DFT results

Ta/amorphous Al₂O₃ stack
functional: r²SCAN with HSE06 band edges
remark: a learned potential made the glass; doubtful
barrier height Φ_Bp: 4.56 eV

4H-SiC–amorphous LaYO₃ interface
functional: r²SCAN with hybrid band edges
remark: a learned potential made the glass
valence band offset (barrier for holes): 2.29 eV

ML Bi₂Te₃ in contact with MoSi₂(110)
functional: r²SCAN+rVV10 with HSE06 band edges
remark: this method failed a lab check: a barrier's change between two contacts, against spectra
barrier height Φ_Bp: 1.35 eV

PtTa on amorphous ZrO2
functional: r²SCAN with HSE06 band edges
remark: a learned potential made the glass; doubtful
barrier height Φ_Bp: 3.74 eV

amorphous Al0.7Si0.3O1N0.43 on 4H-SiC
functional: r²SCAN with hybrid band edges
remark: a learned potential made the glass
valence band offset (barrier for holes): 1.85 eV

WSi/amorphous Al₂O₃ stack
functional: r²SCAN with HSE06 band edges
remark: a learned potential made the glass; doubtful
barrier height Φ_Bp: 4.20 eV

Re/amorphous HfSiO₄ stack
functional: r²SCAN with HSE06 band edges
remark: a learned potential made the glass; doubtful
barrier height Φ_Bp: 4.34 eV

4H-SiC–amorphous Sc₀.₇Y₀.₃O₀.₉₁N₀.₃₉ interface
functional: r²SCAN with hybrid band edges
remark: a learned potential made the glass
valence band offset (barrier for holes): 0.716 eV

Au/amorphous HfO₂ stack
functional: r²SCAN with HSE06 band edges
remark: a learned potential made the glass; doubtful
barrier height Φ_Bp: 2.95 eV

SnZn/amorphous ZrO₂ stack
functional: r²SCAN with HSE06 band edges
remark: a learned potential made the glass; doubtful
barrier height Φ_Bp: 3.87 eV

4H-SiC–amorphous Al₀.₅La₀.₅O₀.₉₁N₀.₃₉ interface
functional: r²SCAN with hybrid band edges
remark: a learned potential made the glass
valence band offset (barrier for holes): 0.655 eV

4H-SiC–amorphous Al₀.₅Y₀.₅O₁.₀₉N₀.₂₇ interface
functional: r²SCAN with hybrid band edges
remark: a learned potential made the glass
valence band offset (barrier for holes): 1.25 eV

IrNi/amorphous Al₂O₃ stack
functional: r²SCAN with HSE06 band edges
remark: a learned potential made the glass; doubtful
barrier height Φ_Bp: 3.81 eV

4H-SiC–amorphous Y₀.₈Al₀.₂O₀.₉₁N₀.₃₉ interface
functional: r²SCAN with hybrid band edges
remark: a learned potential made the glass
valence band offset (barrier for holes): 0.912 eV